Relaxed structures from a DFT study of the reaction O-H* + Si2Cl6 → O-Si(SiCl3)Cl2* + HCl (first ligand exchange; SiCl3 = trichlorosilyl) on hydroxylated monoclinic ZrO2(-111), with 4.5 bridging OH per nm²

They can include metastable forms, forms that only their symmetry keeps from distorting, and reference structures, such as a clean host or a free molecule. Many lattices were held, and may come from another functional. Learned potentials proposed many of the starting structures, and made any amorphous part.

A slab (5 Cl, 11 H, 78 O, 2 Si and 36 Zr atoms), relaxed in r2SCAN+rVV10 with the first 45 atoms held:
132
Lattice="11.9703 0 0 -4.9808 11.1149 0 0 0 30" pbc="T T F"
H 0.136 2.003 6.001
H 6.455 5.707 6.001
H 0.808 9.414 6
H 7.439 2.711 6.131
H 1.79 6.416 6.131
H -3.862 10.115 6.135
O -0.314 2.757 6.399
O 6.005 6.461 6.4
O 0.357 10.167 6.4
O 7.946 3.331 6.665
O 2.297 7.037 6.664
O -3.355 10.739 6.665
O 10.665 0.424 7.316
O 5.014 4.129 7.315
O -0.636 7.834 7.316
O 4.149 0.677 7.63
O 8.146 0.699 7.563
Zr 9.684 2.355 7.648
O -1.501 4.382 7.631
O 2.496 4.404 7.561
Zr 4.033 6.059 7.648
O -3.155 8.109 7.562
O 4.819 8.087 7.63
Zr -1.617 9.764 7.648
Zr 3.741 2.632 8.046
Zr -1.91 6.337 8.046
Zr 4.411 10.042 8.046
Zr 6.226 0.108 8.101
Zr 0.575 3.813 8.1
Zr 6.894 7.518 8.101
O 1.751 2.014 8.175
O 8.07 5.719 8.178
O 2.42 9.424 8.178
Zr 0.501 0.4 8.405
Zr 6.821 4.106 8.405
Zr 1.17 7.811 8.405
O 5.89 2.14 8.743
O 0.24 5.845 8.743
O 6.559 9.55 8.743
O -0.659 2.231 9.026
O 5.661 5.936 9.027
O 0.01 9.641 9.027
O 8.57 3.07 9.241
O 2.919 6.775 9.241
O -2.731 10.48 9.241
O 3.796 3.011 9.995
O -1.844 6.733 9.988
O 4.468 10.434 9.983
O 6.683 0.197 10.312
O 1.038 3.898 10.324
O 7.351 7.604 10.31
O 0.245 0.32 10.547
O 6.562 4.022 10.549
O 0.91 7.719 10.544
Zr 5.557 2.033 10.848
Zr 6.226 9.443 10.843
Zr -0.09 5.735 10.857
O 4.243 0.463 11.017
O -1.408 4.176 10.998
O 4.915 7.868 11.013
Zr 0.398 9.741 11.133
Zr -0.281 2.343 11.18
Zr 6.038 6.049 11.177
Zr 8.617 3.566 11.26
Zr 2.973 7.248 11.266
Zr -2.685 10.969 11.275
O 9.744 1.735 11.43
O 4.092 5.421 11.424
O -1.547 9.147 11.445
Zr 8.43 0.161 11.583
Zr 2.771 3.854 11.602
Zr -2.873 7.573 11.577
O 1.784 1.867 11.906
O 8.096 5.6 11.882
O 2.454 9.276 11.868
O 7.307 1.998 12.108
O 1.652 5.691 12.121
O -4.002 9.4 12.086
O 5.186 10.281 12.432
O 4.539 2.87 12.46
O -1.114 6.605 12.456
O 0.493 10.293 13.148
O -0.196 2.904 13.182
O 6.092 6.539 13.208
O 8.994 3.697 13.386
O 3.343 7.35 13.403
O -2.331 11.054 13.456
O 8.095 0.046 13.691
O 2.454 3.743 13.716
O -3.184 7.498 13.695
Zr 7.837 5.499 14.03
Zr 2.236 9.17 14.012
Zr 1.522 1.785 14.059
O 0.233 0.189 14.152
O 6.587 3.883 14.249
O 0.918 7.617 14.237
Zr 7.79 2.107 14.307
Zr 2.097 5.787 14.344
Zr -3.588 9.492 14.318
Zr 4.596 3.26 14.405
Zr -1.071 7.026 14.401
Zr 5.247 10.686 14.38
O 9.837 1.556 14.72
Zr -0.559 10.971 14.684
Zr -1.339 3.596 14.762
O 0.158 5.238 14.821
O 4.182 5.215 14.818
Zr 4.97 7.246 14.818
O 6.461 8.893 14.806
O 5.873 1.497 14.858
O -1.488 9.039 14.914
O 3.349 1.693 15.119
O -2.336 5.51 15.114
O 3.979 9.164 15.113
O 0.356 2.583 15.744
O 6.717 6.249 15.747
O 1.1 9.976 15.74
O 8.688 3.152 16.022
O 2.954 6.846 16.027
O -3.377 10.311 16.28
H 1.621 10.588 16.272
H 0.161 1.886 16.384
H 7.226 6.745 16.402
H 2.502 7.592 16.441
H 8.239 3.891 16.451
Cl 10.308 0.17 17.418
Si -3.479 9.693 17.723
Cl -2.931 7.689 17.786
Cl 5.22 8.033 18.081
Si 6.268 9.755 18.459
Cl -2.324 10.685 19.084
Cl 6.063 10.169 20.439

A slab (5 Cl, 11 H, 78 O, 2 Si and 36 Zr atoms), relaxed in r2SCAN+rVV10 with the first 45 atoms held:
132
Lattice="11.9703 0 0 -4.9808 11.1149 0 0 0 30" pbc="T T F"
H 0.136 2.003 6.001
H 6.455 5.707 6.001
H 0.808 9.414 6
H 7.439 2.711 6.131
H 1.79 6.416 6.131
H -3.862 10.115 6.135
O -0.314 2.757 6.399
O 6.005 6.461 6.4
O 0.357 10.167 6.4
O 7.946 3.331 6.665
O 2.297 7.037 6.664
O -3.355 10.739 6.665
O 10.665 0.424 7.316
O 5.014 4.129 7.315
O -0.636 7.834 7.316
O 4.149 0.677 7.63
O 8.146 0.699 7.563
Zr 9.684 2.355 7.648
O -1.501 4.382 7.631
O 2.496 4.404 7.561
Zr 4.033 6.059 7.648
O -3.155 8.109 7.562
O 4.819 8.087 7.63
Zr -1.617 9.764 7.648
Zr 3.741 2.632 8.046
Zr -1.91 6.337 8.046
Zr 4.411 10.042 8.046
Zr 6.226 0.108 8.101
Zr 0.575 3.813 8.1
Zr 6.894 7.518 8.101
O 1.751 2.014 8.175
O 8.07 5.719 8.178
O 2.42 9.424 8.178
Zr 0.501 0.4 8.405
Zr 6.821 4.106 8.405
Zr 1.17 7.811 8.405
O 5.89 2.14 8.743
O 0.24 5.845 8.743
O 6.559 9.55 8.743
O -0.659 2.231 9.026
O 5.661 5.936 9.027
O 0.01 9.641 9.027
O 8.57 3.07 9.241
O 2.919 6.775 9.241
O -2.731 10.48 9.241
O 3.807 3.023 9.985
O -1.849 6.73 9.989
O 4.47 10.429 9.99
O 6.686 0.204 10.317
O 1.033 3.906 10.316
O 7.353 7.607 10.317
O 0.242 0.316 10.55
O 6.561 4.016 10.546
O 0.905 7.72 10.545
Zr 5.565 2.029 10.848
Zr 6.231 9.446 10.848
Zr -0.102 5.746 10.858
O 4.242 0.468 11.001
O -1.411 4.167 10.99
O 4.922 7.87 11.015
Zr -0.281 2.346 11.169
Zr 6.045 6.041 11.157
Zr 0.377 9.757 11.165
Zr 8.621 3.555 11.26
Zr 2.977 7.265 11.259
Zr -2.682 10.973 11.272
O 9.748 1.725 11.424
O 4.1 5.439 11.437
O -1.559 9.14 11.433
Zr 8.431 0.155 11.591
Zr 2.777 3.859 11.574
Zr -2.868 7.563 11.593
O 2.435 9.29 11.845
O 1.785 1.883 11.876
O 8.088 5.586 11.872
O 7.312 1.985 12.122
O 1.672 5.699 12.091
O -4.001 9.402 12.103
O 4.543 2.887 12.438
O -1.155 6.552 12.464
O 5.179 10.263 12.456
O -0.187 2.899 13.178
O 6.092 6.5 13.215
O 0.44 10.271 13.2
O 8.997 3.689 13.381
O 3.388 7.425 13.44
O -2.317 11.1 13.413
O 8.111 0.008 13.718
O 2.468 3.768 13.681
O -3.222 7.462 13.707
Zr 1.531 1.788 14.026
Zr 7.892 5.469 14.022
O 0.887 7.565 13.988
Zr 2.092 9.19 13.961
O 0.212 0.201 14.133
Zr 7.757 2.087 14.327
O 6.595 3.877 14.259
Zr 2.069 5.789 14.271
Zr -3.59 9.51 14.303
Zr 4.607 3.251 14.384
Zr -1.064 7.021 14.43
Zr 5.263 10.73 14.39
O 9.862 1.577 14.65
O 5.823 1.486 14.799
Zr -1.332 3.571 14.766
Zr 5.024 7.151 14.787
O 6.415 8.917 14.814
O -1.509 8.987 14.77
O 0.215 5.216 14.858
O 4.183 5.217 14.9
Zr -0.708 10.976 14.873
O 3.306 1.789 15.136
O -2.302 5.472 15.123
O 3.888 9.17 15.32
O 0.368 2.535 15.748
O 6.777 6.228 15.746
O 1.077 9.842 15.684
O 8.687 3.125 16.003
O 2.751 6.981 15.967
O -2.879 10.556 15.988
H 0.868 3.036 16.4
H 7.239 6.771 16.394
H 1.625 0.121 16.478
H 8.239 3.841 16.471
H 2.817 6.462 16.778
Si 3.484 9.221 16.932
Cl -0.038 7.644 17.256
Si 1.146 9.423 17.321
Cl 4.408 11.082 17.361
Cl -0.283 11.076 17.611
Cl 4.825 7.891 17.85
Cl 1.493 9.359 19.448

A slab (5 Cl, 11 H, 78 O, 2 Si and 36 Zr atoms), relaxed in r2SCAN+rVV10 with the first 45 atoms held:
132
Lattice="11.9703 0 0 -4.9808 11.1149 0 0 0 30" pbc="T T F"
H 0.136 2.003 6.001
H 6.455 5.707 6.001
H 0.808 9.414 6
H 7.439 2.71 6.131
H 1.79 6.416 6.131
H -3.862 10.115 6.135
O -0.314 2.757 6.399
O 6.005 6.461 6.4
O 0.357 10.167 6.4
O 7.946 3.331 6.665
O 2.297 7.037 6.664
O -3.355 10.739 6.665
O 10.665 0.424 7.316
O 5.014 4.129 7.315
O -0.636 7.834 7.316
O 4.15 0.677 7.63
O 8.146 0.699 7.563
Zr 9.684 2.355 7.648
O -1.501 4.382 7.631
O 2.496 4.404 7.561
Zr 4.033 6.059 7.648
O -3.154 8.109 7.562
O 4.819 8.087 7.63
Zr -1.617 9.764 7.648
Zr 3.741 2.632 8.046
Zr -1.91 6.337 8.046
Zr 4.411 10.042 8.046
Zr 6.226 0.108 8.101
Zr 0.575 3.813 8.1
Zr 6.894 7.518 8.101
O 1.75 2.014 8.175
O 8.07 5.719 8.178
O 2.42 9.424 8.178
Zr 0.501 0.4 8.405
Zr 6.821 4.106 8.405
Zr 1.17 7.811 8.405
O 5.89 2.14 8.743
O 0.24 5.845 8.743
O 6.559 9.55 8.743
O -0.659 2.231 9.026
O 5.661 5.936 9.027
O 0.01 9.641 9.027
O 8.57 3.07 9.241
O 2.919 6.775 9.241
O -2.731 10.48 9.24
O 3.799 2.997 9.997
O -1.84 6.754 9.972
O 4.457 10.427 9.985
O 6.675 0.199 10.325
O 1.037 3.891 10.323
O 7.341 7.595 10.294
O 0.251 0.33 10.543
O 6.555 4.008 10.542
O 0.913 7.724 10.541
Zr -0.1 5.742 10.848
Zr 6.229 9.453 10.842
Zr 5.554 2.024 10.86
O -1.407 4.166 10.976
O 4.928 7.874 11.045
O 4.243 0.458 11.065
Zr 6.044 6.03 11.135
Zr -0.284 2.343 11.171
Zr 8.622 3.556 11.248
Zr 0.401 9.738 11.184
Zr 2.976 7.272 11.259
Zr -2.687 10.952 11.294
O 9.739 1.741 11.411
O 4.09 5.438 11.423
O -1.54 9.137 11.475
Zr 8.425 0.154 11.604
Zr 2.78 3.856 11.587
Zr -2.889 7.573 11.557
O 8.095 5.59 11.845
O 1.786 1.858 11.924
O 2.467 9.284 11.873
O 7.305 1.989 12.131
O 1.67 5.696 12.082
O -4.004 9.405 12.058
O -1.207 6.514 12.416
O 5.23 10.371 12.416
O 4.557 2.917 12.468
O -0.197 2.889 13.196
O 6.09 6.41 13.187
O 0.512 10.3 13.21
O 8.979 3.688 13.374
O 3.401 7.423 13.452
O -2.35 11.06 13.532
O 8.118 0.001 13.725
O 2.467 3.795 13.694
O -3.201 7.471 13.673
O 0.812 7.635 13.759
Zr 7.897 5.463 14.003
Zr 2.131 9.124 14.038
Zr 1.52 1.799 14.063
Zr 7.771 2.101 14.319
O 6.585 3.903 14.327
Zr 2.048 5.829 14.253
Zr -1.084 7.06 14.34
O 0.273 0.174 14.376
Zr 4.58 3.316 14.418
Zr -3.58 9.432 14.406
Zr 5.287 10.74 14.366
O 6.32 8.847 14.52
O 9.847 1.595 14.647
Zr 5.099 7.177 14.73
O 5.822 1.531 14.798
Zr -1.345 3.596 14.779
Zr -0.585 11.038 14.78
O 0.189 5.338 14.861
O -1.463 9.024 14.867
O 4.103 5.291 14.982
O 3.304 1.793 15.124
O -2.298 5.49 15.087
O 3.961 9.225 15.331
O 0.365 2.645 15.736
O 6.863 6.329 15.712
O 1.209 10.01 15.74
O 2.353 7.263 15.82
O 8.715 3.152 16.006
H 7.371 6.985 16.215
O -3.687 9.268 16.383
H 8.265 3.872 16.466
H 0.799 2.907 16.553
H 1.812 7.195 16.617
H 7.495 9.497 16.888
Si 3.737 9.352 16.966
Cl 5.212 10.866 17.305
Si 1.443 10.064 17.36
Cl -0.796 10.912 17.387
Cl 4.758 7.671 17.712
Cl 6.999 0.657 18.377
Cl 0.856 8.438 18.516

A slab (5 Cl, 11 H, 78 O, 2 Si and 36 Zr atoms), relaxed in r2SCAN+rVV10 with the first 45 atoms held:
132
Lattice="11.9703 0 0 -4.9808 11.1149 0 0 0 30" pbc="T T F"
H 0.136 2.003 6.001
H 6.455 5.707 6.001
H 0.808 9.414 6
H 7.439 2.711 6.131
H 1.79 6.416 6.131
H -3.862 10.115 6.135
O -0.314 2.757 6.399
O 6.005 6.461 6.4
O 0.357 10.167 6.4
O 7.946 3.331 6.665
O 2.297 7.037 6.664
O -3.355 10.739 6.665
O 10.665 0.424 7.316
O 5.014 4.129 7.315
O -0.636 7.834 7.316
O 4.149 0.677 7.63
O 8.146 0.699 7.563
Zr 9.684 2.355 7.648
O -1.501 4.382 7.631
O 2.496 4.404 7.561
Zr 4.033 6.059 7.648
O -3.155 8.109 7.562
O 4.819 8.087 7.63
Zr -1.617 9.764 7.648
Zr 3.741 2.632 8.046
Zr -1.91 6.337 8.046
Zr 4.411 10.042 8.046
Zr 6.226 0.108 8.101
Zr 0.575 3.813 8.1
Zr 6.894 7.518 8.101
O 1.751 2.014 8.175
O 8.07 5.719 8.178
O 2.42 9.424 8.178
Zr 0.501 0.4 8.405
Zr 6.821 4.106 8.405
Zr 1.17 7.811 8.405
O 5.89 2.14 8.743
O 0.24 5.845 8.743
O 6.559 9.55 8.743
O -0.659 2.231 9.026
O 5.661 5.936 9.027
O 0.01 9.641 9.027
O 8.57 3.07 9.241
O 2.919 6.775 9.241
O -2.731 10.48 9.241
O 3.79 2.993 9.989
O -1.853 6.724 9.997
O 4.467 10.43 9.976
O 6.669 0.194 10.309
O 1.035 3.883 10.329
O 7.358 7.594 10.314
O 0.25 0.316 10.546
O 6.571 4.03 10.547
O 0.908 7.725 10.543
Zr 5.558 2.033 10.839
Zr 6.236 9.436 10.838
Zr -0.097 5.737 10.857
O -1.4 4.169 11.019
O 4.917 7.874 11.014
O 4.25 0.457 11.086
Zr -0.278 2.326 11.179
Zr 6.044 6.05 11.171
Zr 0.398 9.742 11.163
Zr 8.621 3.565 11.26
Zr 2.97 7.26 11.252
Zr -2.682 10.933 11.293
O 9.741 1.734 11.412
O 4.086 5.43 11.403
O -1.548 9.134 11.431
Zr 8.424 0.165 11.562
Zr 2.772 3.865 11.584
Zr -2.867 7.573 11.609
O 1.8 1.821 11.934
O 8.113 5.598 11.91
O 2.443 9.289 11.867
O 7.302 1.998 12.094
O 1.654 5.704 12.102
O -4.007 9.394 12.082
O 4.554 2.918 12.42
O 5.193 10.31 12.409
O -1.099 6.605 12.467
O -0.218 2.815 13.193
O 6.099 6.525 13.186
O 0.431 10.178 13.227
O 8.995 3.643 13.386
O 3.328 7.362 13.386
O -2.31 10.939 13.593
O 8.093 0.051 13.659
O 2.432 3.753 13.67
O -3.109 7.539 13.75
Zr 7.819 5.5 14.043
Zr 2.209 9.163 14.023
Zr 1.516 1.768 14.059
O 0.221 0.171 14.268
Zr 7.813 2.101 14.306
Zr 4.591 3.308 14.349
O 6.605 3.887 14.267
Zr 2.109 5.778 14.318
O 0.926 7.561 14.29
Zr -1.025 6.892 14.444
Zr -3.689 9.482 14.426
Zr 5.204 10.665 14.351
O 5.844 1.533 14.749
O 0.152 5.153 14.724
O 4.175 5.234 14.737
O 6.376 8.87 14.675
Zr 4.5 0.005 14.79
O 9.828 1.513 14.788
Zr -1.349 3.533 14.781
Zr 4.943 7.251 14.791
O 3.344 1.791 15.043
O -2.336 5.435 15.095
O 3.957 9.174 15.139
O -1.43 8.814 15.427
O 0.388 2.595 15.75
O 6.661 6.279 15.713
O 1.189 10.051 15.658
O 8.675 3.132 16.028
O 3.017 6.816 16.015
H 7.187 6.741 16.395
O -3.41 9.934 16.409
H 0.292 1.964 16.473
H 8.244 3.881 16.458
H 2.561 7.51 16.509
H 1.4 10.028 16.599
Si -2.089 9.138 16.93
Cl 3.93 0.112 17.383
Cl -0.018 6.4 17.582
Cl -3.276 7.396 17.661
Si -0.503 8.231 18.444
Cl 1.367 9.119 18.679
Cl -1.15 7.945 20.353
